Calculated properties

## PbPd₂Sc in Fm-3m
r2SCAN results
G: 29 GPa
Young modulus: 79 GPa

## Mg4Cu in P4/mbm
r2SCAN results
density ρ: 2.62 g/cm3
formation energy ΔE_cp relative to the most competing phases: 62 meV per atom
atomization energy per atom: 2.14 eV atom⁻¹
D(E_F): 0.41 per eV per atom